DFT results

| formula | symmetry | case | functional | result |
|---|---|---|---|---|
| cubic manganese monogermanide | #198 | +0.75% equibiaxial strain in (001) | MACE-MPA-0 (machine-learned potential) | E_strain 1.179 meV/atom; average in-plane stress (σxx + σyy)/2 (tensile > 0) 1.848 GPa |
| tetragonal InSc2GaN4 | #119 | [100], [001] shear strain component = +3% | DFT (PBE) | theoretical VBM–CBM gap 1.55 eV |